First-principles data

Q³ α-cristobalite SiO2(101) surface (4.9 SiOH nm⁻²), band of the O-H stretch of OH bonded to Hf and Si (one mode per cell) at the reacting site after the step Hf-O-H* + Hf(NMe2)4 → Hf-O-Hf(NMe2)3* + HNMe2 (earlier: HfCl4 binds at O-H and loses Cl as HCl, then H2O replaces the grafted group's Cl with OH, releasing HCl (three times)), 1.6 nm² surface cell | r²SCAN+rVV10 (remark: not checked against measurements; the product may have lower forms) | IR intensity per cell with the field normal to the surface 17 km/mol